First-principles data

crystal	case	method	remark	result
fluorinated β-Ga2O3(010), with 2.9 terminal F and 8.7 bridging F per nm²	etch step HF(g) → F (on 1 Ga) + H (on 1 O) (HF splitting its H-F bond, starting over Ga and O), 1.37 nm² cell	transition-state theory on r2SCAN+rVV10	not checked against measurements; a higher saddle may lie on the way; the surface is metastable, as it has a lower form	log10(r/s⁻¹) for barrier crossing per vacant site from the gas at 1 Torr and 600 °C 4.4; decadic logarithm of the barrier-crossing rate constant in s⁻¹ from the adsorbed state at 25 °C -3.7; decadic logarithm of the barrier-crossing rate constant in s⁻¹ from the adsorbed state at 250 °C 3.5; decadic logarithm of the barrier-crossing rate constant in s⁻¹ from the adsorbed state at 600 °C 7.4
β-Si3N4	point defect P_i, in the lowest form on its migration path	r2SCAN meta-GGA	not checked against measurements	relaxation volume in charge state -1 with the Fermi level at the valence band maximum 4.9 Å³; Ω_rel for q = -1 with EF at the conduction-band minimum 2.6 Å³